{"compound": "amorphous InGaZnO4 of low density (5.53 g/cm³)", "system": "Ga atom (neighbours O at 1.84, 1.85 and 1.89 Å; H at 1.58 Å; nearest metal Zn at 3.01 Å; 1.58 Å from the defect) at an O vacancy holding one H (charge -1; as H on metal; the missing O was bonded to 2 In and 1 Ga; nearest metals Ga at 2.0 Å, In at 2.6 Å, In at 2.9 Å, Ga at 2.9 Å and Zn at 3.3 Å)", "method": "HSE06 ΔSCF on r2SCAN geometries", "remark": "not checked against measurements; a learned potential made the glass; metals trap two of the electrons, and in HSE06 such forms are almost never as stable as charge +1; without the cell's charged background, about 0.2 eV higher per unit of positive charge", "Ga 2p chemical shift in binding energy, referenced to the average of all Ga sites in the defect-free film [eV]": -0.36}
{"compound": "amorphous Ga2O3 (a-Ga2O3)", "system": "Ga atom (neighbours O at 1.89, 1.92, 2.01 and 2.07 Å; H at 1.57 Å; nearest metal Ga at 2.92 Å; 1.57 Å from the defect) at an O vacancy holding one H (charge -1; as H on metal; the missing O was bonded to 3 Ga; nearest metals Ga at 1.7 Å, Ga at 1.9 Å, Ga at 2.2 Å, Ga at 2.7 Å and Ga at 3.2 Å)", "method": "LAK ΔSCF on r2SCAN geometries", "remark": "not checked against measurements; a learned potential made the glass; metals trap two of the electrons, and in HSE06 such forms are almost never as stable as charge +1; without the cell's charged background, about 0.2 eV higher per unit of positive charge", "Ga 2p chemical shift in binding energy, referenced to the average of all Ga sites in the defect-free film [eV]": -0.03}
{"compound": "alpha-gallium(III) nitride", "system": "titanium at the gallium position (Ti(Ga)), charge +1, atom: Ga with 4 N at 1.94 to 1.99 Å, 3.2 Å from the defect", "method": "r2SCAN ΔSCF", "remark": "such values missed their lab check, which had only other elements", "change in gallium 2p binding energy from its perfect-crystal value [eV]": 0.47, "Ga 2p BE shift due to initial-state effects, relative to the perfect lattice [eV]": 0.50, "final-state contribution to the Ga 2p core-level shift relative to the perfect crystal [eV]": -0.03}